Computed values

r²SCAN gives a (110) slab of As8Ga32NP23 (I222) an E_surf of 0.84 J m⁻².
r²SCAN predicts that the (0001) surface of Sc3CrO6 (R-3) (remark: may be polar) has an E_surf of 1.74 J m⁻².
GGA-PBEsol gives a (031) slab of As2CoFeTaTi (Pmn2_1) (ISPIN = 1) (remark: may be polar) an E_surf of 2.34 J m⁻².
r²SCAN gives the (112) surface of BaLaMgSbO6 (Pc) an E_surf of 1.30 J m⁻².
GGA-PBEsol gives a (001) slab of CrSiW (I4/mmm) (ISPIN = 1) an E_surf of 1.67 J m⁻².
r²SCAN gives a (013) slab of Ni3Os3Rh2Ta4 (Pm) (ISPIN = 1) an E_surf of 2.75 J m⁻².
r²SCAN predicts that the (001) surface of EuZn7V16O48 (C2/m) has an E_surf of 0.62 J m⁻².
GGA-PBEsol predicts that a (001) slab of CaGa3NiY (I-4m2) (ISPIN = 1) has an E_surf of 0.51 J m⁻².
r²SCAN predicts that a (0001) slab of CN2SrZr2 (P-3m1) has an E_surf of 1.56 J m⁻².
r2SCAN+D4 predicts that a (11-20) slab of BrGaSe (P3m1) has an E_surf of 0.38 J m⁻².
r2SCAN+rVV10 gives a (10-1) slab of BrO8Pa3 (C2/m) an E_surf of 0.72 J m⁻².
r²SCAN predicts that a (001) slab of Nb2Si3Te (P4mm) has an E_surf of 0.74 J m⁻².
r²SCAN gives the (001) surface of Ba4As2Te (I-42d) an E_surf of 0.58 J m⁻².
r²SCAN predicts that a (10-13) slab of Pt2SnY (P6_3/mmc) has an E_surf of 1.30 J m⁻².
r²SCAN gives a (001) slab of NiPtV (Imm2) (ISPIN = 1) an E_surf of 2.77 J m⁻².
r2SCAN+rVV10 gives the (001) surface of In4PbBi3 (I4/mcm) an E_surf of 0.53 J m⁻².
r2SCAN+rVV10 gives a (02-21) slab of F2H6Li3O6Sb (R-3m) an E_surf of 0.56 J m⁻².
r²SCAN predicts that a (10-3) slab of Cu3Ir8Li4Sb4Sc3Sn6Zr7 (Pm) (remark: may be polar) has an E_surf of 1.75 J m⁻².
r²SCAN predicts that a (10-1) slab of C4HfLuNbTa (P2/m) has an E_surf of 1.60 J m⁻².
r²SCAN gives a (60-1) slab of HfNb2Os2Ta2W12 (C2/m) an E_surf of 3.55 J m⁻².
r2SCAN+rVV10 predicts that the (100) surface of Al7Sb2Te8 (C2) (remark: perhaps lowered by a distortion) has an E_surf of 0.70 J m⁻².
r2SCAN+rVV10 predicts that the (211) surface of La3AlC (Pm-3m) has an E_surf of 1.00 J m⁻².
r²SCAN gives a (201) slab of CoNiSb2Ti2 (P-4m2) (ISPIN = 1) an E_surf of 1.50 J m⁻².
r²SCAN predicts that the (113) surface of Y2Ge5 (Pmmn) has an E_surf of 0.93 J m⁻².